Simulation summary

| formula | space group | system | functional | remark | result |
|---|---|---|---|---|---|
| reactant-side complex (gas-phase protolysis, ScCl3 + PH3 → Sc(PH2)Cl2 + HCl) | - | singlet spin state | PBE0-D3(BJ)//ωB97X-D3(BJ) | not checked against measurements | enthalpy at 298 K with respect to the infinitely separated reactants -92.5 kJ/mol |
| hydroxylated MgO(111) surface carrying 13.1 bridging OH groups per nm² | - | etch step *Mg + *OH + HCl(g) + H2O(g) → *Mg-Cl + H2O(g) + H2O(g) (HCl turning OH into H2O, with H2O as the proton's relay), supercell cross-section 0.91 nm² | r2SCAN+rVV10 | the saddle covers only a later part of the step; the saddle may be that of another motion | change Δp in the outward component of the cell's electric dipole moment from the starting surface to the activated complex -1.26 e Å |
| Si0.5Ge0.5(100) surface with OH on the dimer Si and H on the dimer Ge, in a zigzag pattern along each row | - | band of the O-H stretch of hydrogen-bonded OH bonded to Si (2 modes per cell) at the reacting site after the step O-H* + MoO2Cl2 → O-MoO2Cl* + HCl, supercell cross-section 1.2 nm² | r2SCAN+rVV10 | one random arrangement of the alloy; the product may have lower forms; rough for a hydrogen-bonded group | anharmonic frequency (Morse estimate) 3478 cm-1 |
| ZrO2, tetragonal, S.G. P42/nmc, N on 3.12% of anion sites, compensating O vacancies on 1.56% of O sites | - | epitaxially matched to polar-phase (001) at +2% in-plane biaxial strain, oriented to minimize its own energy, Zr32O61N2 cell | DFT-PBEsol | the same calculation in r2SCAN+rVV10 missed its lab check; the tetragonal cell is distorted, and is tetragonal only on average | energy above the polar Pca2_1 film -27.9 meV per formula unit |
| 2H-Se2W | - | Nb atom occupying a W lattice site next to a P atom occupying a Se lattice site, 2H polytype, at the measured lattice, charge 0, atom: Nb with 1 P at 2.43 Å and 5 Se at 2.56 to 2.59 Å, part of the defect | PBEsol ΔSCF on r2SCAN geometries | such values missed their lab check, which had only other elements | ΔEB(Nb 3d) relative to Nb_W (q = -1) 0.17 eV |
| cubic TeZn | - | H interstitial, q = -1 | r2SCAN + T-matrix | not checked against measurements; the defect's scattering is probably a little low; a charged defect's resonance can depend on the cell's size; rough, as an atom is too loosely held to be harmonic | lowest-lying phonon scattering resonance frequency, phase-shift derived, sharp or broad 0.88 THz |
| tetragonal SrTiO3 | I4/mcm | Ir on Ti's site, charge +2, spin 3/2, about C1 symmetry, nucleus: O with 1 Ir at 1.91 Å, 1 Ti at 2.08 Å and 2 Sr at 2.68 to 2.77 Å, 1.91 Å from the atom with the most spin, mean of 2 alike | DFT-HSE06 | some of the distortion may be the host's own | smallest-magnitude principal value of the ¹⁷O hyperfine tensor 6.51 MHz; intermediate-magnitude principal value of the ¹⁷O hyperfine tensor -9.66 MHz; largest-magnitude principal value of the ¹⁷O hyperfine tensor -10.3 MHz; A_iso^core(¹⁷O) 8.32 MHz |
| Mo | Im-3m, #229 | ordered alloy with Ru substituting for 1 of 16 Mo atoms, neutral Mo15Ru supercell, space group Pm-3m, uniaxial tension along [100], transverse stresses relaxed | DFT-r2SCAN | - | relative change in volume ΔV/V0 under 12.5% tensile strain 4.8 %; relative change in volume ΔV/V0 under 13.8% tensile strain 4.9 %; relative change in volume ΔV/V0 under 15% tensile strain 4.8 % |
| tetragonal (P42/nmc) Hf0.5Zr0.5O2 with Ga on 9.38% of the cation sites and P on 9.38% of the cation sites | - | stress-free, one quasi-random Hf13Zr13Ga3P3O64 cell | HSE06 on r2SCAN+rVV10 geometries | not checked against measurements; the tetragonal cell is distorted, and is tetragonal only on average | computed band gap Eg (counting any defect levels) 5.4 eV |
| rock-salt PbSe | Fm-3m | Ag on Pb's site | r2SCAN+rVV10 with HSE06 band edges | this method missed its lab check | highest thermodynamically stable charge state 0.00 e; lower limit of the stable charge states -1 e |
| α-Al2O3 | R-3c | N on O's site next to Si on Al's site, charge +1, C1 symmetry, atom: the defect's N, with 1 Si and 3 Al as neighbours | HSE06 at r2SCAN's lattice | - | largest wavenumber from the one-atom partial Hessian (rest of the lattice frozen) 730 cm-1 |
| amorphous Ga2O3 | - | H atom (neighbours Ga at 1.57 Å (which has 3 O), Ga at 1.85 Å (4 O); nearest O at 2.28 and 2.29 Å) at interstitial H (charge -1; as H on metal; nearest metals Ga at 1.6 Å, Ga at 1.8 Å, Ga at 2.8 Å, Ga at 2.8 Å and Ga at 3.0 Å) | HSE06 on r2SCAN geometries | such values missed their lab check, which had only other elements; a learned potential made the glass; usually not the lowest form at this charge; includes a lasting rearrangement of the glass | ²H QCC (C_Q) 0.092 MHz; ηQ 0.24 |
| reaction Cu(hfac)(cod)* + O* → Cu(cyclo[CH2CH2CHCHCH2CHCHCH])(hfac)* + OH* on Cu(111) | - | cod: 1,5-cyclooctadiene, hfac: hexafluoroacetylacetonate | rev-vdW-DF2 | - | C-H bond length in the transition state (breaking bond) 1.39 Å; hydrogen-oxygen distance in the activated complex (bond being formed) 1.24 Å; transition-state imaginary-mode wavenumber with immobile slab atoms, sign dropped 1390 cm-1; q_Bader(ads) at the TS -1.10 e; zero-point energy correction to the forward activation energy -0.22 eV |
| hydroxylated α-cristobalite SiO2(101) (single silanols, 4.9 OH/nm²) | - | Ga atom (bonded to 3 Br, and to O of the surface) of intact adsorbed GaBr3, coverage 0.61 × 10¹⁴ cm⁻² | r2SCAN ΔSCF on r2SCAN+rVV10 geometries | not checked against measurements | Ga 2p3/2 binding energy shift relative to Ga bonded to 3 Br in gas-phase GaBr3 -1.36 eV; initial-state component of the Ga 2p3/2 binding energy shift with respect to Ga coordinated by 3 Br atoms in gaseous GaBr3 -0.82 eV; final-state effect on the Ga 2p3/2 core-electron binding energy shift from Ga bonded to 3 Br in gaseous GaBr3 -0.54 eV |
| amorphous mixed oxide of indium, gallium and zinc in the atomic proportions 10:1:1 | - | O atom (bonded to 3 In and 1 Zn at 1.99 to 2.18 Å), non-defective cell, melt-quench realization 7 | r2SCAN with semicore states | such values missed their lab check; a learned potential made the glass | ¹⁷O QCC (C_Q) 1.51 MHz |
| gallium zinc oxide (amorphous, 1 Ga per 1 Zn) | - | Ga atom (bonded to 4 O at 1.82 to 1.88 Å) (the highest in coupling of 3 such), non-defective cell, melt-quench realization 5 | LAK on r2SCAN geometries | such values missed their lab check; a learned potential made the glass | ⁷¹Ga C_Q 9.3 MHz |
| bare AlN(10-10) | - | N atom (in C2H6N; bonded to 2 C, and to Al of the surface) of reacted ZrCp(NMe2)3 (split into C9H17N2Zr (on Al and N) and C2H6N (on Al)), coverage 0.59 per nm² | r2SCAN+rVV10 | other products may be lower | d_min(N–C) 1.43 Å; N-C bond length (max) 1.45 Å; adsorbate–substrate bond distance d(N–Al) 1.86 Å; vertical offset Δz from the highest non-H atom of the pre-adsorption surface 1.8 Å |
| Aurivillius-phase SrBi2Ta2O9 | Cmc21 | interstitial Mn, with the pure elements as reservoirs | DFT-HSE06 | a lower state may be missing; a hybrid suits this metal reservoir poorly; not checked against measurements | ΔEf(q = +1) with the Fermi energy at the VBM -2.21 eV |
| unpassivated (110) face of rutile-structured SnO2 | - | ordered monolayer of the carboxylic acid C13H26O2 (R-COOH → RCOO* + H*, R = dodecyl, H* on a surface anion) | BEEF-vdW on rev-vdW-DF2 geometries | not checked against measurements; sensitive to the slab's thickness; a small difference, which magnifies errors | incremental reaction energy per added molecule (2.33 → 3.11 nm⁻², negative if exothermic) -1.9 eV |
| the reaction Ru(Me-amd)2(CO)2* → Ru(CH3NC(CH3)NCH2)(Me-amd)(CO)2* + H* on Ru(0001) precovered with 12.6 Si per nm² | - | 1.59 nm² cell, Me-amd: N,N'-dimethylacetamidinate | rev-vdW-DF2 | the layer has a lower arrangement that the search missed; the surface itself rearranges; the search may have missed a lower arrangement of the layer | C-H bond length in the transition state (breaking bond) 1.76 Å; transition-state imaginary-mode wavenumber with immobile slab atoms, sign dropped 314 cm-1; q_Bader(ads) at the TS -0.05 e; zero-point energy correction to the forward activation energy -0.11 eV |
| a free-standing (001) film of 6 cation layers cut from monoclinic (P21/c) Hf0.5Zr0.5O2 | - | Hf and Zr in alternate planes, 2×1 cell, bare, doped with 1 Ge for Hf per 53 Å² cell, dopants in the middle layers | r2SCAN+rVV10 | not checked against measurements; the k-mesh can miss a band edge | ionization energy of the face with the higher pre-doping vacuum level 8.00 eV; ionisation energy at the face with the lower vacuum level before doping 7.34 eV; electron affinity at the face with the higher pre-doping vacuum level 4.02 eV; χ, face with the lower vacuum level pre-doping 3.35 eV; computed band gap Eg (counting any surface states) 4.0 eV |
| amorphous mixed oxide of indium, gallium and zinc in the atomic proportions 2:3:1 | - | O atom (neighbours Ga at 1.79 Å (which has 4 O), In at 2.09 Å (6 O); 3.47 Å from the defect) at an O vacancy (charge +2; the missing O was bonded to 1 In, 1 Ga and 1 Zn; nearest metals In at 2.8 Å, Zn at 2.9 Å, Ga at 3.1 Å, In at 3.3 Å and Ga at 3.5 Å), 1 eV broadening applied, energy calibrant: measured ZnO peak | r2SCAN with half a core hole | not checked against measurements; a learned potential made the glass; includes a lasting rearrangement of the glass | O K-edge XAS peak cross-section (1st of 3 peaks) 1.25 Mb; oxygen K-edge photoabsorption cross section at peak 2 of 3 0.94 Mb; O K-edge NEXAFS cross section at the 3rd of 3 maxima 0.50 Mb |
| aqueous [Bi(C2H6NO)(C2H8NO)(H2O)4]³⁺ ion | - | distorted pentagonal bipyramidal, singlet, ligand bound by 1 alcohol O, 1 alcohol OH and 1 amine N, protonated at amine N and coordinated alcohol O; ligand, in any protonation state: ethanolamine | B3LYP-D4/C-PCM with no outer waters | - | harmonic wavenumber of the highest-frequency mode 3833 cm-1 |
| indium adatom on iron (100) | - | - | RPBE | the same calculation in r2SCAN+rVV10 missed its lab check on barriers | minimum activation energy for surface diffusion by hopping 0.318 eV; activation energy for adatom exchange with a surface atom 0.627 eV |